thermal ALD of Ir on Ir(100) from Ir(EtCp)(chd), then N2H4, doses: 10 Pa for 2 s then 100 Pa for 10 s, with 5 s purges, chd: 1,3-cyclohexadiene by a mean-field microkinetic model on RPBE//rev-vdW-DF2 (worse than guessing on published processes) (remark: this model missed its lab check; the model has no sink for the precursor's carbon, so any that stays limits growth; no growth of Ir; that may be false, as this functional puts deposition too far uphill) => net per-cycle Ir growth at 100 °C 0.00 atoms/nm², net per-cycle Ir growth at 200 °C 0.00 atoms/nm², net per-cycle Ir growth at 300 °C 0.00 atoms/nm², net per-cycle Ir growth at 400 °C 0.00 atoms/nm²